Calculated properties

Formula & Space group & Case & Functional & Calculated Eg^dir [eV] \\
\hline
monoclinic ordered Si0.5Ge0.5 & Cc, #9 & (010) biaxial strain, ε = -2% & HSE06@PBE & 0.747 \\